Computed values

| formula | symmetry | system | functional | remark | result |
|---|---|---|---|---|---|
| Al$_2$W$_2$Ti | P4/mbm | - | r2SCAN+SOC | - | DOS near E$_F$ (about ±0.2 eV) 0.311 states/eV per atom |
| Pt$_2$CoTi$_2$Si$_4$ | P$\bar{3}$m1 | - | WC | - | DOS near E$_F$ (about ±0.2 eV) 0.566 states/eV per atom |
| PdTaTe$_4$ | Cm | same cell size and shape as VPdTe$_4$ | optB88-vdW | - | DOS near E$_F$ (about ±0.2 eV) 0.526 states/eV per atom |
| AuRbF$_4$ | P4/mmm | pressurized to 10 GPa | r²SCAN | - | DOS near E$_F$ (about ±0.2 eV) 0.145 states/eV per atom |
| AuIn$_4$Sb$_5$ | R$\bar{3}$m | - | r²SCAN | doubtful | DOS near E$_F$ (about ±0.2 eV) 0.503 states/eV per atom |
| PtNi3SiGe | P-6m2 | - | LDA | - | DOS near E$_F$ (about ±0.2 eV) 0.564 states/eV per atom |
| AlAgPdHf | F$\bar{4}$3m | - | SCAN | - | DOS near E$_F$ (about ±0.2 eV) 0.372 states/eV per atom; mean Fermi velocity ⟨v$_F$⟩ 5.601 10⁵ m/s |
| AlPt$_7$ | Fm$\bar{3}$m | pressurized to 2 GPa | PBEsol | doubtful | DOS near E$_F$ (about ±0.2 eV) 1.055 states/eV per atom |
| InCo$_2$Ni$_2$Pd | P3m1 | - | PBEsol+SOC | - | DOS near E$_F$ (about ±0.2 eV) 0.991 states/eV per atom; largest single-site spin moment (m$_{max}$) 1.815 μB; maximum magnitude of the site-projected orbital moment 0.094 μB |
| Zn$_2$Ni$_4$ZrGe | P4/mmm | - | PBEsol | - | DOS near E$_F$ (about ±0.2 eV) 0.589 states/eV per atom; G$_H$ 47.00 GPa; polycrystalline Young's modulus (Hill) 128.9 GPa; elastic stiffness coefficient c$_{11}$ 266.1 GPa; elastic stiffness coefficient c$_{12}$ 81.43 GPa; elastic stiffness coefficient c$_{13}$ 155.7 GPa |
| NbCaSr$_2$O$_6$ | C2/m | - | vdW-DF3-opt1 | - | DOS near E$_F$ (about ±0.2 eV) 1.133 states/eV per atom |
| Cr$_2$V$_2$C$_3$ | C2/m | biaxial ε$_∥$ = +1.5%, (001) plane | optB88-vdW | - | DOS near E$_F$ (about ±0.2 eV) 0.704 states/eV per atom |
| Mo$_8$Al | I4/mmm | - | LDA | - | DOS near E$_F$ (about ±0.2 eV) 0.560 states/eV per atom |
| InSc$_2$P | R$\bar{3}$m | - | LDA | - | DOS near E$_F$ (about ±0.2 eV) 0.571 states/eV per atom; mean Fermi velocity ⟨v$_F$⟩ 4.188 10⁵ m/s |
| Ru$_3$Ti$_2$Y | P4/mmm | - | r²SCAN | - | DOS near E$_F$ (about ±0.2 eV) 0.346 states/eV per atom |
| W$_2$Zr$_3$ | I4/mmm | same cell size and shape as Ta$_3$W$_2$ | LDA (VWN) | - | DOS near E$_F$ (about ±0.2 eV) 1.423 states/eV per atom |
| Pt$_3$Mo | Pmmm | - | MS-B86bl | - | DOS near E$_F$ (about ±0.2 eV) 0.661 states/eV per atom; mean Fermi velocity ⟨v$_F$⟩ 5.699 10⁵ m/s; ΔE (vs. Pmmn phase) 32.60 meV/atom |
| NbLi$_2$F$_6$ | P$\bar{3}$1m | - | r²SCAN | - | DOS near E$_F$ (about ±0.2 eV) 1.484 states/eV per atom; G$_H$ 32.48 GPa; polycrystalline Young's modulus (Hill) 83.77 GPa; elastic stiffness coefficient c$_{11}$ 99.88 GPa; elastic stiffness coefficient c$_{12}$ 43.75 GPa; elastic stiffness coefficient c$_{13}$ 48.74 GPa |
| ZnPb$_2$STe$_2$ | I4/mmm | same cell size and shape as Pb$_2$CdSTe$_2$ | PBEsol | - | DOS near E$_F$ (about ±0.2 eV) 0.079 states/eV per atom |
| CdHfRh4Zn2 | P4/mmm | - | optB86b-vdW | - | DOS near E$_F$ (about ±0.2 eV) 0.381 states/eV per atom |
| LaMg$_4$Sr$_3$ | P4/mmm | same cell size and shape as Ba$_3$Mg$_4$La | HSE06 | - | DOS near E$_F$ (about ±0.2 eV) 0.820 states/eV per atom |
| ZnPt$_2$Ge$_2$ | P$\bar{3}$m1 | pressurized to 6 GPa | HSE03 | - | DOS near E$_F$ (about ±0.2 eV) 0.251 states/eV per atom |
| Ti$_4$N$_3$SO | Cm | - | PBEsol | - | DOS near E$_F$ (about ±0.2 eV) 0.394 states/eV per atom |
| Hf$_2$FeSi$_2$ | P4/mbm | - | OFR2 | - | DOS near E$_F$ (about ±0.2 eV) 0.617 states/eV per atom |
| AuAgPd2In2 | P3m1 | +1% biaxial strain in the (0001) plane | AM05 | - | DOS near E$_F$ (about ±0.2 eV) 0.383 states/eV per atom |
| Ga$_5$Pt$_2$ | R$\bar{3}$m | - | r2SCAN+rVV10 | - | DOS near E$_F$ (about ±0.2 eV) 0.308 states/eV per atom |
| PtPdSi$_2$ | P4mm | ε_[100] = +0.5%, uniaxial | SOGGA | - | DOS near E$_F$ (about ±0.2 eV) 0.185 states/eV per atom; mean Fermi velocity ⟨v$_F$⟩ 7.379 10⁵ m/s; strain energy 0.103 meV/atom; uniaxial stress (tension positive) 0.506 GPa |
| InFe$_2$Y$_2$ | Cmmm | +1.6% biaxial (010) strain at constant perpendicular cell length | PBEsol | - | DOS near E$_F$ (about ±0.2 eV) 0.944 states/eV per atom; strain energy 6.395 meV/atom; mean biaxial stress (tension positive) 3.115 GPa |
| Ga$_2$MnNiZn$_4$ | P4/mmm | - | r²SCAN | not the ground state | DOS near E$_F$ (about ±0.2 eV) 0.412 states/eV per atom; spin polarization near E$_F$ -29.85 %; largest single-site spin moment (m$_{max}$) 3.929 μB |
| Pb$_2$Se$_3$ | R$\bar{3}$c | +1% biaxial (0001) strain at constant perpendicular cell length | r2SCAN+rVV10 | - | DOS near E$_F$ (about ±0.2 eV) 0.845 states/eV per atom; strain energy 1.755 meV/atom; mean biaxial stress (tension positive) 0.934 GPa |
| Mg5Zr4 | I4/mmm | +1% biaxial strain in the (110) plane | PBEsol | - | DOS near E$_F$ (about ±0.2 eV) 0.737 states/eV per atom; strain energy 1.151 meV/atom; mean biaxial stress (tension positive) 0.837 GPa |
| Ni$_3$CoZr$_2$Ge$_3$ | Amm2 | - | r2SCAN+SOC | - | DOS near E$_F$ (about ±0.2 eV) 0.622 states/eV per atom |